First-principles data

gas-phase reaction SbBr3 + NH3 → SbBr2(NH2) + HBr
functional: ωB97M-V//PBE0-D3(BJ)
remark: not checked against measurements
enthalpy change of the reaction at 298 K: 74.7 kJ mol⁻¹
Gibbs free energy of reaction at 298 K and 1 bar: 70 kJ mol⁻¹
Gibbs free energy of reaction at 500 K and 1 bar: 66 kJ mol⁻¹
Gibbs free energy of reaction at 700 K and 1 bar: 61 kJ mol⁻¹

bare Cu(111), ordered monolayer of the phosphonic acid C18H39O3P (R-PO(OH)2 → RPO3* + H2, R = octadecyl)
functional: optB88-vdW on rev-vdW-DF2 geometries
remark: this kind of calculation missed its lab check; at one density or more, includes a rearrangement of the surface
SAM packing density with the lowest energy per adsorbate (3.64 vs 4.55 vs 5.21): 4.55 molecules/nm²

(101) surface of α-cristobalite SiO2 with 4.9 Si–H bonds per nm², reaction BuSH → SBu* + H* (by S-H scission, opening one of the surface's Si-O bonds; BuSH = butanethiol), cell footprint 1.63 nm², gas pressure set to 10 Pa
functional: transition-state theory on optB88-vdW//r2SCAN+rVV10
remark: r2SCAN+rVV10 missed its lab check on sticking probabilities; the product can fall back, so it assumes a further step that takes 1 s; with estimated vibrations
log10 of the net turnover frequency in s⁻¹ at 150 °C, neglecting competing reactions: -25.1
log10 of the net turnover frequency in s⁻¹ at 250 °C, neglecting competing reactions: -23.0
log10 of the net turnover frequency in s⁻¹ at 350 °C, neglecting competing reactions: -21.5
log10 of the net turnover frequency in s⁻¹ at 450 °C, neglecting competing reactions: -20.5

Langmuir–Hinshelwood step MoF5* + AlH2* → MoF4* + AlH2F* on Mo(110)
functional: RPBE//rev-vdW-DF2
activation energy E_a (reference: reactants adsorbed separately): 0.74 eV